{"compound": "GaAl₆As₅Sb₂", "space_group": "Cm", "method": "r²SCAN", "lattice parameter a [Å]": 7.127, "b lattice parameter [Å]": 4.115, "unit cell dimension c [Å]": 23.69}